Simulation summary

Nb3Rh (Pm-3n), Pb substituting for Rh, 1 in 8
functional: GGA-PBEsol
density of electronic states g(E) within roughly 0.4 eV on either side of the Fermi level: 0.958 states/eV per atom

cubic IrPtGe (F-43m, no. 216), copper-for-platinum substitution, 1-in-8 replacement
functional: BEEF-vdW
density of electronic states g(E) within roughly 0.4 eV on either side of the Fermi level: 0.354 states/eV per atom

Sr3CaAl8 (R3m), Ba substituting for Sr (next to 12 Al, 3 Ca and 1 Sr), 1 in 12
functional: r²SCAN
density of electronic states g(E) within roughly 0.4 eV on either side of the Fermi level: 0.503 states/eV per atom

Sr2MgPd3Ge4 (P-4m2), neutral Mg-on-Pd antisite (5-fold site), 30-atom cell
functional: optB88-vdW
density of electronic states g(E) within roughly 0.4 eV on either side of the Fermi level: 0.462 states/eV per atom

tetragonal Co2PtTe4 (I4_1/amd, no. 141), selenium-for-tellurium substitution, 1-in-16 replacement
functional: HSE
density of electronic states g(E) within roughly 0.4 eV on either side of the Fermi level: 0.307 states/eV per atom

tetragonal WPt9Cu2 (P4/mmm, no. 123), cobalt-for-copper substitution, 1-in-8 replacement
functional: GGA-PBEsol
remark: doubtful: two programs disagree under PBEsol
density of electronic states g(E) within roughly 0.4 eV on either side of the Fermi level: 0.928 states/eV per atom
total magnetization of the cell: 3.791 Bohr magnetons
maximum atom-resolved spin moment: 2.157 Bohr magnetons

triclinic TiHfTaSe6 (P1, no. 1), neutral tantalum-site vacancy, cell size N_atoms = 36
functional: r2SCAN+D3(BJ)-ATM
density of electronic states g(E) within roughly 0.4 eV on either side of the Fermi level: 0.242 states/eV per atom

Sc6CoAg2 (Amm2), Zr substituting for Sc (site 2 of 4), 1 in 18
functional: BEEF-vdW
density of electronic states g(E) within roughly 0.4 eV on either side of the Fermi level: 1.421 states/eV per atom

monoclinic HfPt2NiSi4 (Pm, no. 6), gold-for-platinum substitution (9-fold site), 1-in-8 replacement
functional: TM
density of electronic states g(E) within roughly 0.4 eV on either side of the Fermi level: 0.363 states/eV per atom

hexagonal MoAl5 (P6_322, no. 182), manganese-for-molybdenum substitution, 1-in-6 replacement
functional: rVV10
density of electronic states g(E) within roughly 0.4 eV on either side of the Fermi level: 0.226 states/eV per atom

monoclinic NbMo3S7Se (Pm, no. 6)
functional: TM
remark: doubtful
density of electronic states g(E) within roughly 0.4 eV on either side of the Fermi level: 0.271 states/eV per atom

L12 TiPt3 (Pm-3m)
functional: GGA-PBEsol
density of electronic states g(E) within roughly 0.4 eV on either side of the Fermi level: 0.765 states/eV per atom

orthorhombic CaMgSn (Pnma, no. 62), cadmium-for-magnesium substitution, doped with 25% cadmium
functional: WC
density of electronic states g(E) within roughly 0.4 eV on either side of the Fermi level: 0.215 states/eV per atom

tetragonal SrAg2GaGe (I4mm, no. 107)
functional: BEEF-vdW
density of electronic states g(E) within roughly 0.4 eV on either side of the Fermi level: 0.408 states/eV per atom

hexagonal MgZnGa (P-6m2, no. 187)
functional: MS-PBEl
density of electronic states g(E) within roughly 0.4 eV on either side of the Fermi level: 0.293 states/eV per atom

cubic Hf3Pb (Pm-3m, no. 221)
functional: BEEF-vdW
density of electronic states g(E) within roughly 0.4 eV on either side of the Fermi level: 1.085 states/eV per atom
polycrystalline shear modulus in the Voigt-Reuss-Hill approximation: 43.16 GPa
VRH Young's modulus: 113.8 GPa
elastic stiffness c11: 129.4 GPa
elastic stiffness c12: 92.47 GPa
elastic stiffness c44: 75.26 GPa

CaAuAlGe (R3m)
functional: rev-vdW-DF2
density of electronic states g(E) within roughly 0.4 eV on either side of the Fermi level: 0.309 states/eV per atom

tetragonal RuPt4Pd (P4/mmm, no. 123)
functional: HSE
density of electronic states g(E) within roughly 0.4 eV on either side of the Fermi level: 0.939 states/eV per atom

La4GePTe2 (P2/m), Se substituting for P, 1 in 4
functional: HSE
density of electronic states g(E) within roughly 0.4 eV on either side of the Fermi level: 0.293 states/eV per atom

tetragonal HfZr3Ir4Sb4 (P-42m, no. 111)
functional: HSE
density of electronic states g(E) within roughly 0.4 eV on either side of the Fermi level: 0.120 states/eV per atom
mixing enthalpy with respect to P-42m HfIrSb and P-42m ZrIrSb: -14.46 meV per atom

monoclinic RuRh2Pt6 (C2/m, no. 12), neutral antisite ruthenium on the rhodium sublattice, cell size N_atoms = 36
functional: GGA-PBEsol
density of electronic states g(E) within roughly 0.4 eV on either side of the Fermi level: 1.425 states/eV per atom

monoclinic Ag7Cu2In3 (Pm, no. 6), tin-for-indium substitution (12-fold site), 1-in-9 replacement
functional: vdW-DF2
density of electronic states g(E) within roughly 0.4 eV on either side of the Fermi level: 0.295 states/eV per atom

NbVMo2 (Fm-3m), neutral Nb vacancy, 32-atom cell
functional: GGA-PBEsol
density of electronic states g(E) within roughly 0.4 eV on either side of the Fermi level: 0.818 states/eV per atom

In3S4 (I41/amd), Pb substituting for In (6-fold site), 1 in 12
functional: r²SCAN
density of electronic states g(E) within roughly 0.4 eV on either side of the Fermi level: 0.252 states/eV per atom

tetragonal Ni7As2Te (I4/mmm, no. 139), zinc-for-nickel substitution (12-fold site), doped with 14.3% zinc
functional: r2SCAN+SOC
density of electronic states g(E) within roughly 0.4 eV on either side of the Fermi level: 0.693 states/eV per atom

tetragonal MnPd2Ga (I4/mmm, no. 139)
functional: GGA-PBEsol
density of electronic states g(E) within roughly 0.4 eV on either side of the Fermi level: 0.413 states/eV per atom
spin polarisation of the electronic states near the Fermi level: -22.40 %
maximum atom-resolved spin moment: 3.737 Bohr magnetons

hexagonal Au4Ag7 (P-6m2, no. 187), neutral antisite gold on the silver sublattice (11-fold site), cell size N_atoms = 33
functional: r²SCAN
density of electronic states g(E) within roughly 0.4 eV on either side of the Fermi level: 0.265 states/eV per atom

trigonal CoAuIn3 (P3m1, no. 156)
functional: HSE
remark: doubtful: the average over energy may be far from the value at the Fermi level itself, and can even change the other way
density of electronic states g(E) within roughly 0.4 eV on either side of the Fermi level: 0.277 states/eV per atom

Sc5Co2In4 (Pbam)
functional: SG4
density of electronic states g(E) within roughly 0.4 eV on either side of the Fermi level: 0.676 states/eV per atom

A7 antimony
functional: GGA-PBEsol
remark: doubtful
density of electronic states g(E) within roughly 0.4 eV on either side of the Fermi level: 0.211 states/eV per atom

cubic Pd7Ni (Fm-3m, no. 225), neutral palladium-site vacancy (next to 2 Ni and 10 Pd), cell size N_atoms = 32
functional: GGA-PBEsol
density of electronic states g(E) within roughly 0.4 eV on either side of the Fermi level: 1.573 states/eV per atom
spin polarisation of the electronic states near the Fermi level: -30.00 %
maximum atom-resolved spin moment: 0.999 Bohr magnetons

SrIr5Zn7 (C2), In substituting for Zn (next to 5 Ir, 1 Sr and 4 Zn), 1 in 14
functional: r²SCAN
density of electronic states g(E) within roughly 0.4 eV on either side of the Fermi level: 0.519 states/eV per atom